## wurtzite ZnO (P6$_3$mc), lithium substitutional on zinc neighboring a lithium substitutional on zinc, charge -1, spin 1/2, about C1 symmetry, nucleus: Zn with 4 O at 1.95 to 1.98 Å, 1.98 Å from the atom with the most spin
r2SCAN on HSE06 geometries results
quadrupole coupling constant of ⁶⁷Zn: 9.38 MHz
net unpaired spin inside the atomic Voronoi polyhedron: 0.013 electrons